Computed values

WMoIrCo4Cu (space group Pm) / DFT-LDA (remark: doubtful: it includes the strain energy of another functional's geometry) / mixing enthalpy with respect to Amm2 WMoIrCo5 and Amm2 WMoIrCu5 10.01 meV per atom